Formula & System & Functional & Remark & Direct multiphonon capture cross-section at 300 K (hole capture at charge 0) [cm²] \\
\hline
monoclinic hafnium oxide & molybdenum-on-hafnium substitution, net spin 1 μB at charge +1 and 2 μB at charge 0 & DD-r2SCAN + one-dimensional multiphonon theory with HSE06 coupling & the host also self-traps holes; from an extrapolated curve; such values missed their lab check badly, and real capture can be far faster & 2.8e-23 \\